Calculated properties

When a vacancy of Zr in amorphous Ni50Zr50 (mean over sites) is calculated with RPBE on r²SCAN geometries (remark: not checked against measurements; a learned potential made the glass; only 2 sites gave a value; sites were chosen for an easy hop of the host's atom), the E_f (vs. bulk Zr) is 2.15 eV.
We ran r²SCAN on r²SCAN+rVV10 geometries on a Cl atom (bonded to Si of the surface) of reacted HfCl4 (split into Cl3FHf (with F from the slab, on F) and Cl (on Si)) on F–Si(111) (one Si–F bond per top-layer atom) (coverage 0.87 × 10¹⁴ cm⁻²) (remark: an idealized termination; other products may be lower) and found that its ground-state Bader charge of Cl is -0.71 e, its QTAIM charge of Cl in the presence of the core hole, including the hole's charge is -0.01 e and its increase in the adsorbate's Bader electron population with the core hole (an overestimate of the charge transfer) is 0.24.
When Mn at the Σ5 (210)[001] symmetric tilt grain boundary in fcc Rh (most stable site, one solute atom per 0.81 nm²) is calculated with r²SCAN, the shortest Mn-Rh distance from the solute is 2.78 angstrom, the Bader charge on the Mn solute atom is 0.91 e, the Hirshfeld spin moment of the Mn solute is 4.05 μ_B and the Mn solute Voronoi volume is 16.4 Å3.
When the gas-phase dissociation SO2Br⁺ (rearranged) → SO2⁺ + Br is calculated with ωB97M-V//ωB97X-D3(BJ) (remark: not checked against measurements), the dissociation energy D_0 is 2.66 eV.
We ran r²SCAN on an O atom (bonded to 2 In and 1 Ga; 3.51 Å from the defect) at interstitial H (charge +1; as a hydroxyl; nearest metals Zn at 2.3 Å, In at 2.4 Å, Ga at 2.5 Å, Zn at 2.7 Å and In at 3.0 Å) in non-crystalline In–Ga–Zn oxide with [In]:[Ga]:[Zn] = 4:2:3 (remark: such values missed their lab check; a learned potential made the glass; includes a lasting rearrangement of the glass) and found that its ¹⁷O C_Q is 4.56 MHz and its EFG tensor asymmetry is 0.85.
We ran transition-state theory on rev-vdW-DF2//r²SCAN+rVV10 on the reaction Mo(CO)6 → Mo(CO)5* + CO at a full inhibitor layer of ethanol (bound by EtOH + OH* → C2H5O* + H2O; 5.4 per nm²), less one molecule per cell, on non-crystalline Al2O3 with 7.2 surface OH groups per square nanometer (surface cell area 1.11 nm², p = 10 Pa) (remark: not checked against measurements; an unconfirmed saddle; one patch of a glass that a learned potential made; the slab has a lower form; with estimated vibrations) and found that its log10[k(250 °C)/s⁻¹] for the adsorbed precursor state reacting is -18.3.
When the gas-phase reaction CH2CHCHCCCH2 → CH2CCHCCCH2 + H is calculated with a collision-limit estimate on CCSD(T)//PBE0-D3(BJ) with Lindemann falloff (remark: not checked against measurements), the upper bound on the rate constant as log10(k/s⁻¹), 300 °C, 100 Pa N2 is -17.9.
We ran r²SCAN on an In atom (bonded to 5 O; 2.66 Å from the defect) at interstitial H (charge -1; as a hydroxyl; nearest metals In at 2.4 Å, In at 2.7 Å, In at 2.7 Å, In at 2.7 Å and In at 2.8 Å) in amorphous In-Zn oxide (In:Zn = 5:1) (remark: not checked against measurements; a learned potential made the glass; it may ionize in a larger cell; metals trap two of the electrons, and in HSE06 such forms are almost never as stable as charge +1; without the cell's charged background, about 0.2 eV higher per unit of positive charge; with the core hole its sign may differ) and found that its initial-state In 1s core-level shift (CLS) from the mean In binding energy in the defect-free film is -0.11 eV and its initial-state contribution to the In 1s binding energy shift, referenced to the same atom with no defect present is 0.02 eV.
We ran r²SCAN+rVV10 on a free-standing (111) film of 8 cation layers cut from polar orthorhombic (Pca21) HfO2 (polar axis c, with 4 × (O replaced by 2 F) on each face per 45 Å² cell) (remark: not checked against measurements) and found that its mean bond length of F bound to 1 cation (at the polarization's positive face) is 1.88 Å, its mean Bader charge of F bound to 1 cation (at the polarization's positive face) is -0.65 e, its average metal–fluorine bond distance for F bonded to 2 cations at the positively poled surface is 2.13 angstrom, its mean Bader partial charge on fluorine atoms bridging 2 cations at the face toward which the polarization points is -0.74 e, its average metal–fluorine bond distance for F bonded to 3 cations at the positively poled surface is 2.25 angstrom and its mean Bader partial charge on fluorine atoms bridging 3 cations at the face toward which the polarization points is -0.79 e.
We ran harmonic transition-state theory on rev-vdW-DF2 on the reaction Zn(C2H5)2F* + MoO2F* → MoO2(C2H5)F* + Zn(C2H5)F* on Mo(110) (remark: this method missed its lab check on barriers; the barrier may be far too high, as the path may not begin at the reactant's lowest pose; only an estimate, as no saddle converged) and found that its log10 of the backward rate constant in site⁻¹ s⁻¹ at 300 °C and unit coverages is 3.4.
We ran LAK on r²SCAN geometries on an O atom (bonded to 1 In and 2 Ga; 2.89 Å from the defect) at an O vacancy (charge 0; the missing O was bonded to 1 Ga and 3 Zn; nearest metals Zn at 1.7 Å, Zn at 1.8 Å, Ga at 1.8 Å, Zn at 2.6 Å and In at 3.4 Å) in InGaZnO4 with an amorphous structure (remark: such values missed their lab check; a learned potential made the glass) and found that its ¹⁷O C_Q is 5.45 MHz.
When the reaction SiH(NMe2)3 → Si(NMe2)3* + H* (SiH(NMe2)3 = tris(dimethylamino)silane) at a full inhibitor layer of aniline (bound by aniline → C6H6N* + ½ H2; 1.9 per nm²) on clean Ru(0001) surface (1.57 nm² supercell) is calculated with r²SCAN+rVV10 (remark: not checked against measurements; from a constrained structure, not a true saddle), the apparent barrier (transition state vs. separated reactants) is -0.79 eV and the activation barrier from the adsorbed state is 0.19 eV.
We ran r²SCAN on Pca2₁ Hf0.5Zr0.5O2 with 6.25% Sc on cation sites, compensated by vacancies on 1.56% of O sites ((111) film, -2% biaxial strain, Hf15Zr15Sc2O63 SQS cell, homogeneous polarization switching via the tetragonal phase) (remark: the same calculation in r2SCAN+rVV10 missed its lab check; real films switch at far lower fields) and found that its ideal coercive field from the steepest point of the switching energy profile, forward is 9.7 MV/cm and its intrinsic coercive field from max. dE/dP along the path, backward switching is 8.5 MV/cm.
When the electron-induced loss of a singly charged chlorine cation from gas-phase GaCl2(OSiH3) leaving neutral GaCl(OSiH3) and 2 free electrons is calculated with CCSD(T)//ωB97X-D3(BJ) (remark: not checked against measurements), the thermochemical threshold at 0 K is 17.12 eV.
We ran rev-vdW-DF2 on the SiHCl3 adsorbate on the Si termination of TiSi(210) (axis convention b < c < a) (remark: some starts fell apart, so it may be short-lived) and found that its minimum adsorbate–surface Cl–Ti distance is 2.54 angstrom, its minimum adsorbate–surface Si–Ti distance is 2.50 angstrom, its shortest bond from adsorbate Si to surface Si is 2.90 angstrom, its minimum adsorbate–surface H–Ti distance is 1.81 angstrom, its d_max(Cl-Si) within the adsorbate is 2.26 angstrom and its intra-adsorbate Si–H bond length is 1.67 angstrom.
When Co(CO)3(NO)* dissociation to Co(CO)3* and NO* on Si-precovered, Si-terminated CoSi2(111) (16.1 added atoms/nm²) (surface cell area 1.12 nm²) is calculated with RPBE//rev-vdW-DF2, the reverse barrier referenced to the products adsorbed separately is 0.35 eV and the TS energy vs. gas-phase reactant is 1.47 eV.